Computed values

- bare amorphous HfO2, reaction O-[C3H9Si]* + Hf(NMe2)4 → O-Hf(NMe2)3* + [C3H9Si]NMe2 (Hf(NMe2)4 = tetrakis(dimethylamido)hafnium) at a full inhibitor layer of (dimethylamino)trimethylsilane (bound by SiMe3(NMe2) → SiC3H9* + C2H6N*; 0.8 per nm²), 1.19 nm² cell, gas at 10 Pa: transition-state theory on HSE06-D3(BJ)//r2SCAN+rVV10 (remark: not checked against measurements; one patch of a glass that a learned potential made; with estimated vibrations) log10 of the net rate per site in s⁻¹ at 150 °C, ignoring competing reactions -3.2, log10 of the net rate per site in s⁻¹ at 250 °C, ignoring competing reactions -2.4, log10 of the net rate per site in s⁻¹ at 350 °C, ignoring competing reactions -3.4